DFT results

## MoAg (space group Cmmm, #65), uniaxial strain ε = -2.4% along [100]
PBEsol results
cell length a: 3.329 Å
lattice constant b: 4.068 Å
c lattice constant: 4.653 Å
crystallographic density D_x: 10.74 g/cm^3
mean NN distance: 2.628 Å
shortest Ag nearest-neighbour distance: 2.628 Å